Computed values

TaWSe4 [#51], neutral W vacancy defect (v_{W}), 24-atom cell, from the pure elements | optB88-vdW (remark: doubtful: it includes the strain energy of another functional's geometry) | formation energy E_f: 2.97 eV